Calculated properties

At the GGA-PBE level, the (001) surface of Pt [Fm-3m] (3.9 Å film) shows a density of states within about 0.2 eV of the Fermi level of 1.893 states/eV per atom. At the WC level, Fe1 Ni3 [Fm-3m, #225] (remark: doubtful: the cell and its end members may not have kept one structure) shows an energy of mixing from Fe and Ni in the Im-3m structure of -58.12 meV/atom. At the HSEsol level, a (11-20) slab of Cr1 Pt1 Te2 [P-3m1, #164] (8.4 Å slab) shows a largest spin moment on one atom of 3.849 μB. At the LAK level, the (10-10) surface of Sc2GaN3 [P-3m1] (10.8 Å film) (remark: doubtful: it includes the strain energy of another functional's geometry) shows a surface energy of 3.01 J/m2. At the PBEsol+D3 level, Bi2 S2 Sb2 Se3 Te1 [Cm, #8] (remark: doubtful: it includes the strain energy of another functional's geometry) shows an energy of mixing from Bi2Sb2Se3Te3 and Bi2Sb2Se3S3 in the Cm structure of 39.08 meV/atom. According to GGA-PBE, a (10-10) film of ZnSe (about 10 Å thick, with O for the outermost Se) has an ionization energy of 5.47 eV. According to GGA-PBEsol, a neutral O interstitial (O(i)) in Ge1 Si5 W3 [Fmm2, #42] (27-atom supercell) has a density of states within about 0.4 eV of the Fermi level of 0.203 states/eV per atom. At the vdW-DF-cx level, a (111) slab of antifluorite K2S (16.6 Å slab) (remark: doubtful: it includes the strain energy of another functional's geometry) shows a surface energy of 0.27 J/m2. At the r²SCAN level, a (010) slab of Nb1 W1 [Cmmm, #65] (4.6 Å slab) (remark: doubtful: it includes the strain energy of another functional's geometry) shows a surface energy of 2.80 J/m2. According to r2SCAN+D3(BJ)-ATM, the (110) surface of IrO2 [Pa-3] (3.4 Å film) has an electron affinity of 5.02 eV. According to LDA, the (11-20) surface of CoNiSi4 [R-3m] (5.7 Å film) has a work function of 5.03 eV. According to RPBE, a (100) slab of Ge1 Ni1 Si1 Ti1 [Pmn21, #31] (5.8 Å slab) has a work function of 4.33 eV. According to r²SCAN, the (11-20) surface of MgZn4S4Se [R3m] (3.9 Å film) has a surface energy of 0.42 J/m2. At the HSE06@PBE level, a (10-10) slab of Mg2 S3 Sn1 [P-3m1, #164] (9.8 Å slab) shows an ionization energy of 4.64 eV. According to LDA, Pb on the In site (Pb(In)) (site 1 of 3) in In1 N2 Sc1 [Pmm2, #25] (1 of 6 replaced) (remark: doubtful: it includes the strain energy of another functional's geometry) has a substitution energy of 2.18 eV. According to GGA-PBE, the (110) surface of BN [F-43m] (9.0 Å film) has an ionization energy of 6.65 eV. According to GGA-PBEsol, a (010) slab of P1 Ru2 [Pnma, #62] (3.8 Å slab) has a surface energy of 2.43 J/m2. At the HSE06@PBE level, Hg on the Mg site (Hg(Mg)) (site 2 of 2) in Mg1 S1 [P63mc, #186] (1 of 16 replaced) shows a calculated widest gap near the Fermi level of 3.777 eV and a calculated gap between filled and empty levels of 3.777 eV. According to SevenNet-0 (machine-learned potential), a neutral W vacancy (next to 5 Se and 1 Te) in WSeTe [Pm] (24-atom cell, from the pure elements) (remark: doubtful: it includes the strain energy of another functional's geometry) has a defect formation energy of 2.17 eV. According to RPBE, Ir1 Li1 [P-6m2, #187] (remark: doubtful) has a mean Fermi velocity of 4.965 10⁵ m/s. At the optB88-vdW level, In3 S1 Se2 [Cm, #8] shows a mean electron mass of 0.09 m_e. According to revPBE+D3(BJ), a (11-20) slab of Cl1 Cu1 Ga1 P1 [R3m, #160] (5.8 Å slab) has an electron affinity of 4.04 eV. At the GGA-PBEsol level, Al on the Co site (Al(Co)) in Co1 Ni2 S4 [Fddd, #70] (1 of 4 replaced) shows a lattice constant a of 9.334 Å, a lattice constant b of 9.334 Å, a lattice constant c of 9.346 Å, a mean distance from the doped site to its 4 nearest neighbours of 2.244 Å and a change in volume per atom of 3.182 %. At the SevenNet-l3i5 (machine-learned potential) level, Ge2 Sn1 Te3 [Cm, #8] shows a volume of 30.3 Å³/atom. At the revPBE level, a (110) slab of rocksalt CrN (8.6 Å slab) (remark: not the ground state; doubtful: the cells may be in different spin or electronic states, so their differences needn't come from the stated change) shows a net moment of 0.27 μB/atom. According to LDA, a neutral Ge vacancy in Mg2TiGeO6 [R3] (40-atom cell) has a calculated widest gap near the Fermi level of 2.911 eV and a calculated gap between filled and empty levels of 0.000 eV. At the r2SCAN+D3(BJ) level, As on the Se site (As(Se)) (site 2 of 3) in Mo2 S5 Se3 W2 [P3m1, #156] (1 of 9 replaced) shows a lattice constant a of 3.222 Å, a lattice constant c of 25.01 Å, a mean distance from the doped site to its 3 nearest neighbours of 2.519 Å and a change in volume per atom of -0.592 %. According to PBE+D3(BJ), a neutral I antisite on the Se site (I(Se)) in I1 Sb1 Se1 [Pnma, #62] (24 atoms per supercell, pure elements as reference) has a defect formation energy of 0.78 eV. At the WC level, a (001)-oriented film of P1 Sn1 Sr1 (about 9 Å thick, orientation given in the ordered crystal's axes, with indium in place of the outermost tin) shows an ionization energy of 4.69 eV. According to GGA-PBE, a (100) slab of Mg3 O4 Zn1 [I4/mmm, #139] (4.3 Å slab) has an electron affinity of 2.67 eV. At the revTPSS level, As1 Na6 P1 Se8 [P-4, #81] shows a hole mass (harmonic mean over directions) of 0.763 m_e. According to rev-vdW-DF2, a sheet of Sb4SSe3Te2 [Cm] (2 layers) (remark: doubtful) has an ionization energy of 5.86 eV.